formula	system	method	remark	lower bound on the uptake rate on Ru(0001) relative to that on SiO2 at 150 °C, as log10	lower bound on the uptake rate on Ru(0001) relative to that on SiO2 at 250 °C, as log10	upper limit of the log10 uptake-rate ratio Ru(0001)/SiO2 at 150 °C	upper limit of the log10 uptake-rate ratio Ru(0001)/SiO2 at 250 °C
bare Ru(0001) vs. a-SiO2 (4.1 OH/nm²)	initial uptake of (benzene)(1,3-cyclohexadiene)ruthenium after the inhibitor (dimethylamino)trimethylsilane (100 Pa; a layer with a one-molecule gap in each cell wherever it stays), precursor pressure of 10 Pa	transition-state theory on rev-vdW-DF2//r²SCAN+rVV10 (no better than guessing on published processes)	this method missed its lab check on sticking probabilities; first steps on ideal surfaces, not a film's selectivity; one patch of a glass that a learned potential made; the limits are for a further step that takes 1 s or no time; the slab has a lower form; this approach missed its lab check on selectivity; uptake on Ru(0001) may be too high; uptake on SiO2 is rough	16.1	14.1	22.7	22.0